Computed values

Crystal & Symmetry & System & Theory & Remark & Conduction band minimum below the vacuum level [eV] & measured \\
\hline
BaZnP (barium zinc phosphide) & C2/m, #12 & (100) facet, 11.4 Å thick layer & DFT-PBEsol & - & 3.08 & - \\
IrAsTe (100) surface & P2$_1$/c, #14 & 12.4 Å thick layer & SCAN+rVV10 & - & 4.40 & - \\
ordered Ga$_{0.2}$Al$_{0.8}$N (001) surface & Immm, #71 & 14.4 Å thick layer & DFT-PBEsol & - & 3.46 & - \\
BaN$_3$Cl (010) surface & P2$_1$/m, #11 & 6.7 Å thick layer & DFT-PBEsol & - & 1.42 & - \\
Cu2GeS3 & Fdd2 & (010) surface, 16.7 Å film & hybrid DFT (HSE06) & - & 4.31 & - \\
CsZnBr$_3$ (cesium zinc bromide) & C2/m, #12 & (110) facet, 7.7 Å thick layer & WC & - & 2.54 & - \\
Nb$_2$W$_2$O$_{11}$ (niobium tungsten oxide) & R$\bar{3}$m, #166 & atomically thin sheet, layer count 2 & rVV10 & - & 6.68 & - \\
Ge$_6$SiC (010) surface & Cm, #8 & 7.5 Å thick layer & DFT (r2SCAN) & - & 4.63 & - \\
K$_2$Pd$_2$CoS$_4$ (potassium palladium cobalt sulfide) & Fmmm, #69 & (110) facet, 5.3 Å thick layer & HISS & doubtful: this k-mesh is coarse for a metal & 2.71 & - \\
Cd$_2$SnGeAs$_4$ (100) surface & I$\bar{4}$2m, #121 & 5.9 Å thick layer & r²SCAN+D3(BJ)-ATM & - & 4.73 & - \\
Mg$_2$CdSe$_2$Te (100) surface & Cmc2$_1$, #36 & 6.5 Å thick layer & hybrid DFT (HSE06) & - & 3.08 & - \\
wolframite nickel(II) tungstate (110) surface & - & 7.1 Å thick layer & DFT-PBEsol & not the ground state & 6.79 & - \\
AgAlTe$_2$ (silver aluminium telluride) & - & (010)-oriented film, ~9 Å slab cut parallel to {110} of the cubic parent structure, with S occupying the outermost Te sites & DFT (r2SCAN) & - & 4.13 & - \\
In$_2$AlNP$_2$ (010) surface & Imm2, #44 & 7.9 Å thick layer & DFT (r2SCAN) & - & 4.17 & - \\
SrTiN2 & - & (100) film, about 10 Å thick, with Zr for the outermost Ti & hybrid DFT (HSE06) & - & 1.21 & - \\
Rb$_2$PdBr$_4$Cl$_2$ (101) surface & I4/mmm, #139 & 11.8 Å thick layer & TASK & - & 5.21 & - \\
GaAl$_2$P$_2$Sb (010) surface & Cm, #8 & 6.0 Å thick layer & r²SCAN+SOC & - & 4.94 & - \\
CaMg$_5$As$_4$ (calcium magnesium arsenide) & P$\bar{3}$m1, #164 & (11$\bar{2}$0) facet, 8.6 Å thick layer & HISS & - & 3.06 & - \\
wurtzite cadmium(II) telluride (10$\bar{1}$0) surface & - & 4.0 Å thick layer & DFT-PBEsol & - & 3.55 & CdTe (zinc blende, F-43m): electron affinity = 4.28 eV (300 K) \\
GaAl2PSb2 & Cm & (010) surface, 8.4 Å film & DFT-PBEsol & - & 4.23 & - \\
CdZn$_4$Se$_4$Te (100) surface & Imm2, #44 & 8.2 Å thick layer & DFT-PBEsol & - & 3.87 & - \\
Sn$_3$Ge$_3$S$_4$Se$_8$ & - & atomically thin sheet & DFT-PBEsol & - & 5.51 & - \\
K2LiGaAs2 & Cmce & (110) surface, 14.4 Å film & DFT (r2SCAN) & - & 2.18 & - \\
RaAgPoF (100) surface & P4/nmm, #129 & 9.4 Å thick layer & DFT-PBEsol & - & 2.92 & - \\
Mg2CdZnO4 & I-42m & (100) surface, 7.1 Å film & DFT (r2SCAN) & - & 6.00 & - \\
PdSeICl & P$\bar{1}$, #2 & atomically thin sheet, layer count 2 & r²SCAN+rVV10 & doubtful: the cells may differ in a second way, such as a distortion that only some of them made, so their differences needn't come from the stated change & 4.83 & - \\
HfO$_2$ (hafnium dioxide) & Pmn2$_1$, #31 & (100) facet, 5.1 Å thick layer & MS1 & - & 2.14 & HfO2 (phase not stated): electron affinity = 2.5 eV \\
AcOH (10$\bar{1}$0) surface & R$\bar{3}$m, #166 & 6.0 Å thick layer & hybrid DFT (HSE06) & - & 1.86 & - \\
BiInO$_3$ (bismuth indate) & Pnma, #62 & (001) facet, 8.4 Å thick layer & DFT (r2SCAN) & - & 2.74 & - \\
Zn$_4$O$_3$S (100) surface & I$\bar{4}$2m, #121 & 11.9 Å thick layer & BLYP & - & 3.74 & - \\
Bi$_3$Sb$_3$S$_4$Te$_5$ & P1, #1 & atomically thin sheet, layer count 2 & BEEF-vdW & doubtful & 4.49 & - \\
Sr$_2$BiI (strontium bismuth iodide) & R$\bar{3}$m, #166 & (11$\bar{2}$0) facet, 7.3 Å thick layer & DFT-PBEsol & - & 3.18 & - \\